Calculated properties

Within rev-vdW-DF2, the dissociation step *OCH(O)NCHO → *NCHO + *HCOO on the (111) facet of Cu is found to have a N-C distance in the transition state (breaking bond) of 1.92 Å, a magnitude of the transition state's imaginary frequency (rigid slab) of 309 cm-1, a net Bader charge on the adsorbate in the transition state of -1.60 e and a zero-point correction to the forward barrier of -0.07 eV.
the dissociation step *CH2NC → *CH2 + *CN on the (110) facet of Mo was studied in rev-vdW-DF2, where its N-C distance in the transition state (breaking bond) equals 1.78 Å, its magnitude of the transition state's imaginary frequency (rigid slab) equals 481 cm-1, its net Bader charge on the adsorbate in the transition state equals -1.51 e and its zero-point correction to the forward barrier equals -0.10 eV.